First-principles data

The (101̄0) face of ReTaSi (space group P6̄2m) (17.8 Å slab) was studied in r2SCAN, where its density of states within about 0.2 eV of the Fermi energy equals 0.419 states/eV per atom. The (110) face of ZnPt₅Co₄ (space group P4/mmm) (3.8 Å slab) was studied in PBEsol, where its density of states within about 0.2 eV of the Fermi energy equals 1.227 states/eV per atom, its spin polarization near the Fermi level equals -70.28 % and its maximum spin magnetic moment on a single atom equals 2.084 μB. Within HSE06, the (001) face of AuAgTe (space group C2/m) (16.7 Å slab) is found to have a density of states within about 0.2 eV of the Fermi energy of 0.107 states/eV per atom. Within rMS-RPBEl, a slab model of the (0001) surface of IrRu₂O₆ (approx. thickness: 8 Å, orientation: {111} (parent cubic basis)) is found to have a density of states within about 0.2 eV of the Fermi energy of 0.283 states/eV per atom.